Computed values

Crystal  System  Theory  C44 [GPa]  ν_VRH  v_L (polycrystal) [km/s]  Shear sound speed (polycrystalline) [km/s]  θ_D^el [K]
NiAs-type PtSn  at 6 GPa  PET-OMAD-S (machine-learned potential)  72.29  0.367  4.152  1.900  238.1